formula	space group	method	remark	maximum zone-center phonon frequency (no LO-TO splitting) [1/cm]
Al3Ga4As7	R3m	PET-MAD-S 1.6 (machine-learned potential)	without LO-TO splitting	382